With r2SCAN, we obtain for tetragonal MnAu3Zn4 in I4/mmm, No. 139 an imaginary part of the interband dielectric function at 0.5 eV of 41, an imaginary part of the interband dielectric function at 0.75 eV of 23, an imaginary part of the interband dielectric function at 1 eV of 19, an imaginary part of the interband dielectric function at 1.25 eV of 18, an imaginary part of the interband dielectric function at 1.5 eV of 21 and an imaginary part of the interband dielectric function at 2 eV of 17. Calculations on Au3Zn2Al in Cmmm with r2SCAN yield an imaginary part of the interband dielectric function at 0.5 eV of 34, an imaginary part of the interband dielectric function at 0.75 eV of 26, an imaginary part of the interband dielectric function at 1 eV of 18, an imaginary part of the interband dielectric function at 1.25 eV of 15, an imaginary part of the interband dielectric function at 1.5 eV of 24 and an imaginary part of the interband dielectric function at 2 eV of 22. Calculations on monoclinic La3Ni4Al7 in C2/m, No. 12 with r2SCAN yield an imaginary part of the interband dielectric function at 0.5 eV of 75, an imaginary part of the interband dielectric function at 0.75 eV of 54, an imaginary part of the interband dielectric function at 1 eV of 52, an imaginary part of the interband dielectric function at 1.25 eV of 44, an imaginary part of the interband dielectric function at 1.5 eV of 32 and an imaginary part of the interband dielectric function at 2 eV of 19. With r²SCAN+rVV10, we obtain for monoclinic Rb2Te2Se3 in C2/m, No. 12 an imaginary part of the interband dielectric function at 3 eV of 2.6 and an imaginary part of the interband dielectric function at 5 eV of 3.3. Calculations on tetragonal Ca2Ir4InSn3 in P-4m2, No. 115 with r2SCAN yield an imaginary part of the interband dielectric function at 0.5 eV of 74, an imaginary part of the interband dielectric function at 0.75 eV of 49, an imaginary part of the interband dielectric function at 1 eV of 33, an imaginary part of the interband dielectric function at 1.25 eV of 28, an imaginary part of the interband dielectric function at 1.5 eV of 23 and an imaginary part of the interband dielectric function at 2 eV of 17. With r2SCAN, we obtain for hexagonal TbPdSb in P6_3/mmc, No. 194 an imaginary part of the interband dielectric function at 3 eV of 10 and an imaginary part of the interband dielectric function at 5 eV of 8.9. Calculations on tetragonal Pd12Sn3Ge in P4/mmm, No. 123 with r2SCAN yield an imaginary part of the interband dielectric function at 0.5 eV of 41, an imaginary part of the interband dielectric function at 0.75 eV of 45, an imaginary part of the interband dielectric function at 1 eV of 41, an imaginary part of the interband dielectric function at 1.25 eV of 58, an imaginary part of the interband dielectric function at 1.5 eV of 54 and an imaginary part of the interband dielectric function at 2 eV of 37. Calculations on tetragonal Sr2MgCu4Si3 in P-4m2, No. 115 with r2SCAN yield an imaginary part of the interband dielectric function at 0.5 eV of 52, an imaginary part of the interband dielectric function at 0.75 eV of 33, an imaginary part of the interband dielectric function at 1 eV of 24, an imaginary part of the interband dielectric function at 1.25 eV of 17, an imaginary part of the interband dielectric function at 1.5 eV of 16 and an imaginary part of the interband dielectric function at 2 eV of 9.2.